DFT results

HSE06 gives Ba2MgS3 [P-3m1, no. 164] a lowest optical-branch frequency at the BZ center (negative for an imaginary mode) of 65.40 cm^-1.

PET-OMat-S (machine-learned potential) gives CrMn2Pt [P4/mmm, no. 123] a lowest optical-branch frequency at the BZ center (negative for an imaginary mode) of 110.8 cm^-1.